First-principles data

| crystal | case | method | remark | core-level S 2p3/2 binding energy (from the Fermi level, calibrated to one measured line) [eV] |
|---|---|---|---|---|
| Ir(111), with a quarter layer of O in fcc hollows (2×2) | S atom (bonded to H and C, and to Ir of the surface) of intact adsorbed EtSH, coverage 0.98 per nm² | PBEsol ΔSCF on r2SCAN+rVV10 geometries | its lab check passed, but had no case like this | 163.47 |